c-BAs, Nb-on-B substitution by r2SCAN -> nearest-neighbour Nb–B distance, charge state -2 2.11 Å, distance of the Nb atom from the lattice site, charge -2 2.06 Å